Computed values

At the DFT-r2SCAN level, orthorhombic Au1 Cu1 In2 Ni2 (Cmmm) (+3% uniaxial strain along [001]) shows a largest Au–ligand distance in the first coordination shell of 3.602 Å and a strain averaged over the two transverse directions of -0.636 %.
According to DFT-PBEsol, orthorhombic Au1 Ce1 O1 S1 (Cmme) has a largest Au–ligand distance in the first coordination shell of 2.415 Å.